First-principles data

At the GGA-PBEsol level, a neutral Si-site vacancy (V(Si)) in Al6RuSi2 (space group P31m) (27-atom supercell, referenced to the pure elements) shows a defect formation enthalpy ΔH_f of 1.51 eV.
At the GGA-PBEsol level, a neutral Sr vacancy in BaSrCoWO6 (space group F-43m) (40-atom cell, from the pure elements) (remark: not the ground state) shows a defect formation enthalpy ΔH_f of 5.73 eV.
At the r²SCAN level, a neutral Ga-site vacancy (V(Ga)) (site 1 of 2) in Al3Ga2BAs6 (space group Pm) (24-atom supercell, referenced to the pure elements) (remark: doubtful: the cell, or its vacuum, may be too small for this result) shows a defect formation enthalpy ΔH_f of 2.71 eV.
At the r2SCAN+D3(BJ) level, a neutral Ca-on-Bi antisite (Ca(Bi)) (site 2 of 2) in Bi5AuCa8 (space group I-4) (28-atom supercell, referenced to the pure elements) shows a defect formation enthalpy ΔH_f of 3.63 eV.
According to SevenNet-0+D3(BJ) (machine-learned potential), a neutral Ti-site vacancy (V(Ti)) in TiCaO3 (space group Imma) (40-atom supercell, referenced to the pure elements) has a defect formation enthalpy ΔH_f of 14.64 eV.
At the r2SCAN+D3(BJ) level, neutral interstitial O (O(i)) in VGe2 (space group I4/mmm) (27-atom simulation cell, V-rich chemical potentials) shows a defect formation enthalpy ΔH_f of 2.05 eV.
According to r²SCAN, a neutral Sc vacancy (next to 12 Cu, 1 Pd and 3 Sc) in Sc3PdCu8 (space group P3m1) (36-atom cell, from the pure elements) has a defect formation enthalpy ΔH_f of 2.42 eV.
According to GGA-PBEsol, a neutral Ta-on-Sb antisite in Ti2TaSb (space group P42/mmc) (32-atom cell, from the pure elements) has a defect formation enthalpy ΔH_f of 0.80 eV.
At the GGA-PBEsol level, a neutral Si-site vacancy (V(Si)) (site 5 of 5) in GeSi5 (space group P2) (48-atom simulation cell, Ge-rich chemical potentials) shows a defect formation enthalpy ΔH_f of 3.30 eV.
At the LDA level, a neutral Ge-on-Si antisite (Ge(Si)) (site 5 of 8) in SiGe (space group R3m) (48-atom simulation cell, Si-rich chemical potentials) (remark: doubtful: it includes the strain energy of another functional's geometry) shows a defect formation enthalpy ΔH_f of -0.10 eV.
According to OFR2, a neutral P-on-Al antisite (P(Al)) (site 1 of 4) in Al4CdP4Se (space group R3m) (40-atom supercell, referenced to the pure elements) (remark: doubtful: it includes the strain energy of another functional's geometry) has a defect formation enthalpy ΔH_f of 3.02 eV.
At the HSE level, a neutral B-site vacancy (V(B)) in Ni5YB2 (space group Immm) (32-atom supercell, referenced to the pure elements) (remark: doubtful: it includes the strain energy of another functional's geometry) shows a defect formation enthalpy ΔH_f of 1.78 eV.
According to SevenNet-l3i5 (machine-learned potential), a neutral Co-on-Nb antisite (Co(Nb)) in Co4MoNb (space group R-3m) (36-atom supercell, referenced to the pure elements) has a defect formation enthalpy ΔH_f of 0.86 eV.
At the HSE level, a neutral C-on-N antisite (C(N)) in Ta2CN (space group P-6m2) (32-atom supercell, referenced to the pure elements) (remark: doubtful: it includes the strain energy of another functional's geometry) shows a defect formation enthalpy ΔH_f of 2.03 eV.
At the r²SCAN level, a neutral H-site vacancy (V(H)) in NiLiH3 (space group Pm-3m) (40-atom supercell, referenced to the pure elements) shows a defect formation enthalpy ΔH_f of 0.69 eV.
According to optB88-vdW, a neutral Nb-site vacancy (V(Nb)) in NbSrO3 (space group R-3c) (40-atom supercell, referenced to the pure elements) (remark: doubtful: it includes the strain energy of another functional's geometry) has a defect formation enthalpy ΔH_f of 2.10 eV.
According to GGA-PBEsol, a neutral Bi-site vacancy (V(Bi)) (12-fold site) in Bi3Ba7O2 (space group I4/mmm) (24-atom supercell, referenced to the pure elements) has a defect formation enthalpy ΔH_f of 3.95 eV.
According to SCAN, a neutral Mg vacancy (7-fold site) in Mg8Pd2Sn3 (space group Cmmm) (26-atom cell, from the pure elements) (remark: doubtful: it includes the strain energy of another functional's geometry) has a defect formation enthalpy ΔH_f of 1.41 eV.
According to LDA, a neutral Ca-site vacancy (V(Ca)) in CuPt3Ca2 (space group R-3m) (24-atom supercell, referenced to the pure elements) has a defect formation enthalpy ΔH_f of 2.64 eV.
According to HSE, a neutral Si-on-Ni antisite (Si(Ni)) in Ni3CoSi4 (space group R3) (32-atom supercell, referenced to the pure elements) (remark: doubtful: it includes the strain energy of another functional's geometry) has a defect formation enthalpy ΔH_f of 4.57 eV.
According to GGA-PBEsol, a neutral Ca-on-Co antisite (Ca(Co)) in škáchaite (CoCaC2O6) (40-atom supercell, referenced to the pure elements) has a defect formation enthalpy ΔH_f of -5.66 eV.
At the r2SCAN+D4 level, a neutral Ga vacancy (site 6 of 6) in Ga6Al2NP7 (space group Pm) (32-atom cell, from the pure elements) shows a defect formation enthalpy ΔH_f of 4.94 eV.
According to PET-OMat-S+D3(BJ) (machine-learned potential), a neutral C-site vacancy (V(C)) (site 1 of 2) in C3N (space group Cmmm) (32-atom simulation cell, C-rich chemical potentials) has a defect formation enthalpy ΔH_f of 7.51 eV.
At the HSE level, neutral interstitial Cu (Cu(i)) in B6P5Sb (space group Cm) (48-atom supercell, referenced to the pure elements) (remark: doubtful: it includes the strain energy of another functional's geometry) shows a defect formation enthalpy ΔH_f of 4.25 eV.